Crystal & Space group & Case & Theory & Surface energy [J/m2] \\
\hline
tetragonal BaSbSr & I4/mmm & (112) slab & r²SCAN+rVV10 & 0.6 \\
orthorhombic KO$_5$Sc$_3$ & Pnma & (001) slab & r²SCAN+rVV10 & 0.9 \\
cubic FeSbV & - & (111) slab & r²SCAN+rVV10 & 1.9 \\
tetragonal Bi$_3$In$_5$O & I4/mcm & (213) slab & r²SCAN+rVV10 & 0.5 \\